Computed values

| Formula | System | Theory | Remark | Core-level Zr 3d5/2 binding energy (from the vacuum level of the adsorbate-free surface, calibrated to one measured line) [eV] |
|---|---|---|---|---|
| hydroxylated monoclinic ZrO2(-111), with 4.5 bridging OH per nm² | surface Zr atom (bonded to 6 O, and to O of the adsorbate; 1.7 Å below the adsorbate-free surface's top heavy atom) beside reacted acetic acid (split into C2H3O2 (on Zr) and H (on O)), coverage 0.75 per nm² | PBEsol ΔSCF on r2SCAN+rVV10 geometries | its lab check passed, but had no case like this; its calibration, in a metal, may not carry over; other products may be lower; less sure for a transition metal in a compound | 185.92 |